Task: estimate the r²SCAN result for hexagonal TbIrIn (P6̄2m, no. 189).
Answer: average QTAIM atomic volume of Tb 16.8 Å^3, average QTAIM atomic volume of Ir 27.0 Å^3 and average QTAIM atomic volume of In 20.0 Å^3

Q: What does r²SCAN give for hexagonal Ca₂PtGa₃ (P6₃/mmc, no. 194)?
A: The average QTAIM atomic volume of Ca is 13.7 Å^3, the average QTAIM atomic volume of Pt is 27.0 Å^3 and the average QTAIM atomic volume of Ga is 20.2 Å^3.

Q: What does r²SCAN+U give for trigonal Sr₃Mn₂TaO₉ (P3̄m1, no. 164)?
A: The average QTAIM atomic volume of Sr is 15.5 Å^3, the average QTAIM atomic volume of Mn is 7.0 Å^3, the average QTAIM atomic volume of Ta is 8.7 Å^3 and the average QTAIM atomic volume of O is 12.3 Å^3.

Task: estimate the r²SCAN result for orthorhombic GaBF₄ (Pnma, no. 62).
Answer: average QTAIM atomic volume of Ga 22.5 Å^3, average QTAIM atomic volume of B 1.0 Å^3 and average QTAIM atomic volume of F 15.0 Å^3